Simulation summary

- Nb$_{3}$N$_{5}$ (001) (No. 63), 15.5 Å film: PET-OMAD-S (machine-learned potential) γ$_{surf}$ 1.63 J m-2